## Ag3TaTe2Se2 in Cmm2, (110) surface, ending in half a plane of Ag over Te
r²SCAN+rVV10 results
outer atoms move out from slab middle (Ag): -0.27 Å